formula & symmetry & system & functional & remark & result & measured \\
\hline
rhombohedral Bi2MgTe4 (bismuth magnesium telluride) & R-3m & - & HSE06 + SOC & - & relaxation-time-normalized electrical conductivity of the undoped crystal at room temperature 0.0016 ×10¹⁸ per Ω m s; relaxation-time-normalized electrical conductivity of the undoped crystal at 600 K 0.11 ×10¹⁸ per Ω m s; relaxation-time-normalized electrical conductivity of the undoped crystal at 900 K 0.56 ×10¹⁸ per Ω m s & - \\
trigonal MgTa2O6 (magnesium tantalate) & P321 & hole carriers & HSE06 + SOC & - & thermoelectric power at 600 K and a carrier density of 1e+18 cm⁻³ 832 μV K⁻¹; thermoelectric power at 600 K and a carrier density of 1e+19 cm⁻³ 633 μV K⁻¹; thermoelectric power at 600 K and a carrier density of 1e+20 cm⁻³ 435 μV K⁻¹; thermoelectric power at 600 K and a carrier density of 1e+21 cm⁻³ 236 μV K⁻¹ & - \\
Sr3BN3 & P4/mmm & holes & HSE06 + SOC & - & thermoelectric power at room temperature and a carrier density of 1e+18 cm⁻³ 548 μV K⁻¹; thermoelectric power at room temperature and a carrier density of 1e+19 cm⁻³ 351 μV K⁻¹; thermoelectric power at room temperature and a carrier density of 1e+20 cm⁻³ 172 μV K⁻¹; thermoelectric power at room temperature and a carrier density of 1e+21 cm⁻³ 40 μV K⁻¹ & - \\
tetragonal Al2GeO & I-42d & free carriers (electrons) & r2SCAN + SOC & The undoped crystal's own electrons and holes change the coefficient by 10 μV/K or more up to 10²⁰ per cm³ at 300 K, up to 10²⁰ at 600 K and up to 10²⁰ at 900 K, and the second set's often at heavier doping and lower temperature too. Those values, of which some even have their sign reversed, hang on the overlap, and on giving electrons and holes the same relaxation time. r2SCAN can close a real gap. HSE06 gives these bands no gap & peak τ-scaled power factor σS²/τ at room temperature 1.4 ×10¹⁰ W/(m K² s); peak τ-scaled power factor σS²/τ at 600 K 6.1 ×10¹⁰ W/(m K² s); peak τ-scaled power factor σS²/τ at 900 K 13 ×10¹⁰ W/(m K² s) & - \\
monoclinic Zr(PO4)F & C2/c & free carriers (electrons) & HSE06 + SOC & - & thermoelectric power at room temperature and a carrier density of 1e+18 cm⁻³ -653 μV K⁻¹; thermoelectric power at room temperature and a carrier density of 1e+19 cm⁻³ -455 μV K⁻¹; thermoelectric power at room temperature and a carrier density of 1e+20 cm⁻³ -262 μV K⁻¹; thermoelectric power at room temperature and a carrier density of 1e+21 cm⁻³ -96 μV K⁻¹ & - \\
monoclinic La2N2Se & C2/c & free carriers (electrons) & HSE06 + SOC & - & peak relaxation-time-normalized power factor at room temperature with S at least 100 μV K⁻¹ in absolute value 18 ×10¹⁰ W/(m K² s) & - \\
monoclinic GdBiO4 (gadolinium bismuth oxide) & C2/c & calculated at 600 K & r2SCAN & - & phonon frequency at which cumulative κ_lat reaches 50% of the total 57 cm⁻¹; phonon frequency at which cumulative κ_lat reaches 90% of the total 284 cm⁻¹ & - \\
AgCuAl2Te4 & I-4 & - & r2SCAN+rVV10 & - & coefficient of thermal expansion (CTE) in the a direction at room temperature 10.6 ×10⁻⁶ K⁻¹; coefficient of linear thermal expansion (CLTE) parallel to b at room temperature 10.6 ×10⁻⁶ K⁻¹; c-axis CTE at room temperature 2.5 ×10⁻⁶ K⁻¹ & - \\
WC-type NbN & P-6m2 & holes & HSE06 + SOC & - & peak relaxation-time-normalized power factor at 900 K with S at least 100 μV K⁻¹ in absolute value 57 ×10¹⁰ W/(m K² s) & - \\
rhombohedral K2Zr(BO3)2 & R-3m & calculated at 300 K & r2SCAN & - & cubic anharmonicity of the forces at classical thermal amplitudes as a percentage of the harmonic term 15; 100 × τ_4ph⁻¹/τ_total⁻¹ for heat-carrying modes 26; percentage of lattice thermal conductivity from wave-like tunnelling 10 & - \\
tetragonal Sc2Ti2O5Se2 & I4/mmm & - & r2SCAN & - & ε_inf 7.30; vibrational part of the static dielectric constant 21.2; refr. index 2.70; refractive index anisotropy (Δn) 0.178; sub-bandgap reflectance 0.211; electronic polarizability αe 27.5 Å³ per formula unit & - \\
orthorhombic CaH4C4O6 (calcium tartrate) & C2221 & - & r2SCAN & signs depend on the cell's orientation & ionic contribution to the electro-optic coefficient r41 0.61 pm/V; ionic contribution to the electro-optic coefficient r63 -0.19 pm/V; ionic contribution to the electro-optic coefficient r52 -0.37 pm/V & - \\
monoclinic Y4GeTe4 & C2/m & calculated at 600 K & r2SCAN+rVV10 & - & median MFP of heat-carrying phonons 22 nm; median heat-carrier speed 1.9 km s⁻¹; median τ of heat-carrying phonons 11 ps & - \\
monoclinic CuGeO3 (copper germanate) & P21/c & - & r2SCAN & - & one-dimensional rms displacement of Cu atoms at 298 K 0.075 angstrom; one-dimensional rms displacement of Ge atoms at 298 K 0.058 angstrom; one-dimensional rms displacement of O atoms at 298 K 0.075 angstrom & - \\
tetragonal YCu2Ge2 (yttrium copper germanide) & I4/mmm & - & r2SCAN & - & Drude plasma energy 4.8 eV; root-mean-square Fermi velocity 0.79 ×10⁶ m/s; total DOS at the Fermi level (both spins) 0.23 per eV per atom; electron–phonon mass-enhancement parameter λ 0.27; transport EPC parameter 0.27; energy below which phonons contribute 50% of the transport coupling constant λtr 15 meV & - \\
monoclinic SrPt4As6 (strontium platinum arsenide) & C2/c & - & r2SCAN + SOC & The undoped crystal's own electrons and holes change the coefficient by 10 μV/K or more up to 10¹⁹ per cm³ at 600 K and up to 10²⁰ at 900 K, and the second set's often at heavier doping and lower temperature too. Those values, of which some even have their sign reversed, hang on the gap, and on giving electrons and holes the same relaxation time. r2SCAN usually makes a gap too narrow. HSE06 gives these bands a gap of 0.49 eV & thermoelectric power of the undoped crystal along its lowest-resistivity direction at room temperature -425 μV K⁻¹; thermoelectric power of the undoped crystal along its lowest-resistivity direction at 600 K -239 μV K⁻¹; thermoelectric power of the undoped crystal along its lowest-resistivity direction at 900 K -183 μV K⁻¹; Seebeck coeff. (intrinsic, 2nd most conductive direction, 300 K) 5 μV K⁻¹; Seebeck coeff. (intrinsic, 2nd most conductive direction, 600 K) 20 μV K⁻¹; Seebeck coeff. (intrinsic, 2nd most conductive direction, 900 K) 7 μV K⁻¹ & - \\
wurtzite CoO & P63mc & - & r2SCAN+U & - & maximum phonon frequency 573 cm⁻¹; mean phonon frequency 321 cm⁻¹; Debye temperature from the mean lattice vibrational frequency 616 K; largest phonon band gap 143 cm⁻¹; energy of zero-point lattice vibrations 59.7 meV/atom; specific heat at constant volume at 298 K 0.530 J/(g K) & CoO (Fm-3m): Debye temperature = 513 K (298 K, from elastic constants) \\
rhombohedral BaAl2Sb2O7 & R32 & - & r2SCAN & - & ε_inf 3.26; vibrational part of the static dielectric constant 4.94; refr. index 1.80; refractive index anisotropy (Δn) 0.110; sub-bandgap reflectance 0.082; electronic polarizability αe 21.2 Å³ per formula unit & - \\
tetragonal CdBeS2 (cadmium beryllium sulfide) & I-42d & - & r2SCAN & - & static dielectric constant ε0 9 & - \\
phenakite (beryllium silicate) & - & - & r2SCAN & - & average second-order on-site IFC of Be atoms 256 N/m; average second-order on-site IFC of Si atoms 761 N/m; average second-order on-site IFC of O atoms 366 N/m & - \\
monoclinic Sr2Cu(AsO4)2 & C2/m & - & r2SCAN and HSE06 & - & largest ωLO among the polar modes 924 cm⁻¹ & - \\
chalcopyrite copper indium sulfide & - & - & r2SCAN & - & fixed-lattice el-ph contribution to dE_g/dT at room temperature -0.04 meV/K; fixed-lattice el-ph contribution to ΔEg(ZPR) -35 meV; vibrational correction to the static bandgap at room temperature without lattice expansion -36 meV & - \\
cubic Cs2KCrF6 (cesium potassium chromium fluoride) & Fm-3m & - & r2SCAN+U & - & dω/dP of the highest-frequency phonon 9.9 cm-1/GPa; mode Grüneisen parameter of the highest-frequency phonon 0.77; minimum mode Grüneisen parameter for frequencies at or above 50 cm-1 0.34; modulus of volume elasticity 41 GPa & - \\
Na2SnO3 & C2/c & - & r2SCAN & - & one-dimensional rms displacement of Na atoms at 0 K 0.062 angstrom; one-dimensional rms displacement of Sn atoms at 0 K 0.030 angstrom; one-dimensional rms displacement of O atoms at 0 K 0.054 angstrom & - \\
B & Pnnm & - & r2SCAN & - & mean coefficient of linear thermal expansion at 200 K 2.6 ×10⁻⁶ K⁻¹; mean coefficient of linear thermal expansion at room temperature 4.6 ×10⁻⁶ K⁻¹; mean coefficient of linear thermal expansion at 400 K 6.0 ×10⁻⁶ K⁻¹; mean coefficient of linear thermal expansion at 500 K 7.0 ×10⁻⁶ K⁻¹; mean coefficient of linear thermal expansion at 700 K 8.0 ×10⁻⁶ K⁻¹; mean coefficient of linear thermal expansion at 1000 K 8.7 ×10⁻⁶ K⁻¹ & B (phase not stated): linear thermal expansion coefficient = 5 10⁻⁶/K (273 to 373 K) \\
MgNiGe2O6 & C2/c & - & r2SCAN+U & - & root-mean-square displacement of magnesium atoms along a at 298 K 0.085 angstrom; root mean square displacement (RMSD) of Mg along the crystallographic b axis at 298 K 0.082 angstrom; 298 K rms displacement ⟨u_c²⟩^(1/2) of magnesium atoms 0.079 angstrom; root-mean-square displacement of nickel atoms along a at 298 K 0.071 angstrom; root mean square displacement (RMSD) of Ni along the crystallographic b axis at 298 K 0.072 angstrom; 298 K rms displacement ⟨u_c²⟩^(1/2) of nickel atoms 0.067 angstrom & - \\
monoclinic Ca2Nb2O7 (calcium pyroniobate) & C2/m & free carriers (electrons) & r2SCAN + SOC & - & thermoelectric power at 600 K and a carrier density of 1e+18 cm⁻³ -782 μV K⁻¹; thermoelectric power at 600 K and a carrier density of 1e+19 cm⁻³ -583 μV K⁻¹; thermoelectric power at 600 K and a carrier density of 1e+20 cm⁻³ -385 μV K⁻¹; thermoelectric power at 600 K and a carrier density of 1e+21 cm⁻³ -183 μV K⁻¹ & - \\
monoclinic Nb2O2(Se2O5)(SeO3)2 & Pc & - & r2SCAN & - & ε_inf 4.20; vibrational part of the static dielectric constant 11.1; refr. index 2.05; refractive index anisotropy (Δn) 0.132; sub-bandgap reflectance 0.118; electronic polarizability αe 34.1 Å³ per formula unit & - \\
tetragonal BaCaMn2O5 (barium calcium manganese oxide) & P4/mmm & calculated at 300 K & r2SCAN+U & - & cubic anharmonicity of the forces at classical thermal amplitudes as a percentage of the harmonic term 16; 100 × τ_4ph⁻¹/τ_total⁻¹ for heat-carrying modes 7; percentage of lattice thermal conductivity from wave-like tunnelling 4 & - \\
orthorhombic ZnPt3O6 (zinc platinum oxide) & Cmmm & calculated at 300 K & r2SCAN & - & κph ∥ a 22 W m⁻¹ K⁻¹; lattice thermal conductivity κl in the b direction 16 W m⁻¹ K⁻¹; lattice thermal conductivity κl in the c direction 27 W m⁻¹ K⁻¹ & - \\
monoclinic C3H8CaNO7P & P21 & - & r2SCAN and r2SCAN+rVV10 & - & largest ωLO among the polar modes 3522 cm⁻¹ & - \\
MnP-type nickel monosilicide & - & - & r2SCAN & - & intrinsic resistivity at 300 K 9 micro-ohm cm & resistivity = 14 μΩ cm \\